{"compound": "nitrogen substituting for oxygen in amorphous InGaZnO4 generated with a cooling rate of 3 K/ps", "system": "O position, pre-defect bond distances (Å): 1.88 (Ga), 2.02 (Zn), 2.10 (Zn), 2.29 (In)", "method": "r2SCAN", "remark": "a learned potential made the glass; not checked against measurements, and a related check on crystals missed; a single hole may be bound too weakly; one site in one model", "trap depth E_c − E_t (0/-1) [eV]": 0.44, "trap level E_t − E_v (0/-1) [eV]": 1.04}
{"compound": "interstitial oxygen in amorphous indium gallium zinc oxide (In:Ga:Zn = 1:3:6)", "system": "at a site where it rests at charge 0 as a peroxide ion, with O bonded to Ga at 1.92 Å, Zn at 2.13 Å, Zn at 2.19 Å, and O bonded to Zn at 2.08 Å, Ga at 2.08 Å", "method": "HSE06 (relaxed in HSE06)", "remark": "a learned potential made the glass; not checked against measurements, and a related check on crystals missed; one site in one model; includes a lasting rearrangement of the glass; a lower form of another sort isn't counted", "trap depth E_c − E_t (-1/-2) [eV]": 1.82, "trap level E_t − E_v (-1/-2) [eV]": 0.80}
{"compound": "V_N–O_B pair in isolated 1L h-BN", "method": "r²SCAN+rVV10", "remark": "the electrons may not be bound; the conduction band edge is a weakly bound state; an unsure charge correction; such values missed their lab check", "trap depth E_c − E_t (-1/-2) [eV]": -0.85}
{"compound": "Cl on O's site in amorphous In-Ga oxide (In:Ga = 2:1)", "system": "at an O site originally bonded to In at 2.08 Å, In at 2.14 Å, In at 2.15 Å, In at 2.40 Å", "method": "r2SCAN", "remark": "a learned potential made the glass; not checked against measurements; one site in one model; includes a lasting rearrangement of the glass", "trap depth E_c − E_t (+1/-1) [eV]": -1.01}